Simulation summary

formula  theory  remark  result
single molybdenum adatom on Ru(0001) whose surface layer is a quarter W  r2SCAN+rVV10  the added element's arrangement is assumed  distance to the nearest Ru atom (at the easiest hop's saddle) 2.23 Å; height above the clean surface's outermost atom (at the easiest hop's saddle) 1.83 Å; Bader charge (at the easiest hop's saddle) 0.32 e; magnitude of its Hirshfeld spin moment (at the easiest hop's saddle) 0.00 μB
W/RuAl(110) (single adatom, bare surface)  rev-vdW-DF2  -  distance to the nearest Ru atom (at the easiest hop's saddle) 2.24 Å; height above the clean surface's outermost atom (at the easiest hop's saddle) 1.67 Å; Bader charge (at the easiest hop's saddle) -0.28 e; magnitude of its Hirshfeld spin moment (at the easiest hop's saddle) 0.00 μB
one Rh ad-atom on Rh(111) covered by 1.0 ML of pseudomorphic Ru  DFT (PBEsol)  the added element's arrangement is assumed  distance to the nearest Ru atom (at the easiest hop's saddle) 2.37 Å; height above the clean surface's outermost atom (at the easiest hop's saddle) 1.87 Å; Bader charge (at the easiest hop's saddle) -0.12 e; magnitude of its Hirshfeld spin moment (at the easiest hop's saddle) 0.00 μB
a single Ru adatom on one layer of pseudomorphic Ru on Ta(110)  DFT (PBEsol)  the adatom is partly embedded, or the surface buckles under it; the clean slab's structure differs between functionals; the added element's arrangement is assumed  distance to the nearest Ru atom (at its lowest site) 2.38 Å; height above the clean surface's outermost atom (at its lowest site) 0.38 Å; Bader charge (at its lowest site) -0.37 e; magnitude of its Hirshfeld spin moment (at its lowest site) 0.00 μB